First-principles data

Calculations on VAl$_{3}$O$_{6}$ (vanadium aluminum oxide) in R3, No. 146 with PET-OMat-S (machine-learned potential) yield a volume per atom of 9.3 Å³ per atom.